First-principles data

optB86b-vdW run on G-phase V₆Ni₁₆Si₇ (remark: doubtful: it includes the strain energy of another functional's geometry) finished: formation energy = -0.5 eV/atom
optB86b-vdW run on rhombohedral C2 Ta1 V1 (R-3m), tungsten atom occupying a tantalum lattice site, on 1 of 7 sublattice sites finished: density of states within about 0.4 eV of the Fermi level = 0.437 states/eV per atom
optB88-vdW run on cubic Al1 In1 Nb6 (Pm-3) finished: density of states within about 0.4 eV of the Fermi level = 1.282 states/eV per atom
DFT-PBEsol run on Bi1 Sb3 Se4 Te2, free-standing 2D crystal finished: formation energy = -0.2 eV/atom